compound & space group & system & functional & remark & result & experiment \\
\hline
Zr3TiRh4 & P4/mmm & (110) surface, 11.0 Å film & r2SCAN meta-GGA & - & mean NN distance 2.694 angstrom; vertical distance between the film's topmost and bottommost nuclei 9.391 angstrom; minimum interatomic distance 2.506 angstrom & - \\
gallium aluminum phosphide Ga$_3$Al$_2$P$_5$ & No. 44 & (100) slab, 5.8 Å slab & HSE06 hybrid DFT & - & calculated minimum direct energy gap 1.387 eV & - \\
Ru$_3$Co$_3$Ge$_2$Si$_4$ & No. 38 & neutral missing cobalt atom (site 2 of 3), 36-atom cell, μ$_i$ = μ$_i$(pure element) & DFT (PBEsol) & - & formation energy E$_f$ 0.65 eV & - \\
Ti$_3$TaC$_2$N$_2$ & No. 166 & (11-20) slab, 6.1 Å slab & HSE06 hybrid DFT & - & workfunction 3.75 eV & - \\
Rb2MnCu2Te4 & - & (110) film, about 8 Å thick (on the ordered crystal's own axes), with S for the outermost Te & DFT (PBEsol) & - & largest atomic spin magnetic moment 2.887 μB & - \\
strontium gold gallium germanide Sr$_2$AuGa$_4$Ge$_3$ & No. 115 & neutral interstitial strontium, 40-atom cell, μ$_i$ = μ$_i$(pure element) & r2SCAN meta-GGA & doubtful & formation energy E$_f$ 1.84 eV & - \\
Nb-Co compound NbCo$_2$ & No. 227 & ruthenium replacing niobium, 1-in-8 replacement & HISS & - & DOS spin polarization near E$_F$ 23.87 %; largest atomic spin magnetic moment 2.213 μB & - \\
Cd$_2$SSe & No. 59 & (100) slab, 5.8 Å slab & DFT (PBEsol) & - & DOS within ~0.2 eV of E$_F$ 0.304 states/eV per atom & - \\
CsMnInCl6 & P312 & (11-20) surface, 6.5 Å film & vdW-DF2 & - & E$_{vac}$ − E$_{VBM}$ 6.46 eV & - \\
CaRuCoSi2 & I-4m2 & (100) surface, 8.0 Å film & r2SCAN meta-GGA & - & surface energy σ 2.02 J m⁻² & - \\
Ir-Pt-Al compound Ir$_3$PtAl$_4$ & No. 123 & neutral missing aluminum atom (13-fold site), 32 atoms/cell & r2SCAN meta-GGA & - & DOS within ~0.4 eV of E$_F$ 0.241 states/eV per atom & - \\
Hf3Co2Ga4 & P3 & neutral Ga vacancy (9-fold site), 27-atom cell, from the pure elements & MS0 & doubtful: it includes the strain energy of another functional's geometry & formation energy E$_f$ 1.87 eV & - \\
Sc-Mn-Rh compound Sc$_2$MnRh$_3$ & No. 65 & (010) slab, 13.1 Å slab & HSEsol & - & DOS within ~0.2 eV of E$_F$ 0.291 states/eV per atom; DOS spin polarization near E$_F$ 0.50 %; largest atomic spin magnetic moment 4.195 μB & - \\
Y-Pd-Al compound YPdAl$_5$ & No. 123 & neutral antisite palladium on the aluminum sublattice (12-fold site), 28 atoms/cell & mBEEF & - & DOS within ~0.4 eV of E$_F$ 0.263 states/eV per atom & - \\
cobalt palladium zirconium silicide CoPd$_3$Zr$_2$Si$_4$ & No. 21 & - & r2SCAN meta-GGA & - & bulk elastic modulus 169 GPa & - \\
SbP5 & P21/m & (001) surface, 10.8 Å film & SevenNet-l3i5 (machine-learned potential) & - & surface energy σ 0.22 J m⁻² & - \\
titanium palladium silicide TiPdSi & No. 62 & (110) slab, 4.8 Å slab & r2SCAN meta-GGA & - & calculated E$_g$ 0.00 eV & - \\
alpha-Cu3V2O8 & P-1 & (001) surface, 6.1 Å film & r2SCAN meta-GGA & - & net spin moment 0.23 Bohr magnetons per atom & - \\
W-Mo compound W$_4$Mo$_3$ & No. 12 & - & r2SCAN meta-GGA & - & minimum interatomic distance 2.736 angstrom & - \\
tin bismuth selenide Sn$_5$BiSe$_6$ & No. 12 & lead replacing tin (site 3 of 3), 1-in-20 replacement & r2SCAN meta-GGA & - & average distance from the dopant site to its 6 nearest neighbors 3.081 angstrom & - \\
calcium manganese ruthenium germanide CaMnRuGe$_2$ & No. 119 & (100) slab, 4.0 Å slab & DFT (PBEsol) & - & surface energy σ 1.53 J m⁻² & - \\
InPO$_4$ & No. 141 & neutral missing phosphorus atom, 36 atoms/cell & HSE06 hybrid DFT & doubtful & calculated largest spacing between adjacent energy levels near the Fermi level 2.124 eV & undoped InPO4 (Cmcm): band gap 3.8 eV \\
iron zirconium oxide Fe$_2$ZrO$_5$ & No. 63 & neutral missing oxygen atom (next to 2 Fe and 1 Zr), 48 atoms/cell & r2SCAN meta-GGA & doubtful: the moment doesn't fit the electron count, so bands are partly filled on this k-mesh & M$_{tot}$ per cell 0.857 μB; largest atomic spin magnetic moment 3.972 μB & - \\
CsB$_3$H$_3$ & No. 225 & silicon replacing boron, 1-in-24 replacement & DFT-LDA & doubtful: the cell's symmetry or starting geometry may have kept it from a lower structure & calculated gap between the highest occupied and lowest unoccupied levels 0.000 eV & - \\